Computed values

RPBE//rev-vdW-DF2 gives the reaction Mo(CH3NCH2)(N(CH3)2)3* → Mo(N(CH3)2)3* + CH3NCH2* on Mo(111) (remark: the top lies below the separated reactants or products) a forward activation barrier from the adsorbed reactant of -0.04 eV.